compound & space group & method & result & experiment \\
\hline
Hg$_2$At$_3$Br & Cm, No. 8 & rVV10 & v$_L$ (polycrystal) 1.625 km/s; polycrystalline shear wave velocity 0.803 km/s; Debye temperature (elastic) 78.96 K & - \\
HfSe$_2$Br$_2$ & C2/m, No. 12 & rVV10 & frequency of the lowest Γ-point optical mode (negative values denote imaginary frequencies) 51.57 1/cm & - \\
Al$_5$P$_3$Se$_3$ & Pmm2, No. 25 & SCAN+rVV10 & CBM effective mass 0.37 m₀ & - \\
sinoite (disilicon dinitride oxide) & - & r2SCAN meta-GGA & frequency of the lowest Γ-point optical mode (negative values denote imaginary frequencies) 185.0 1/cm; mean high-frequency relative permittivity 3.194; polarization-averaged long-wavelength refractive index 1.787 & refractive index 1.74 (sinoite, at 589 nm, least principal value) \\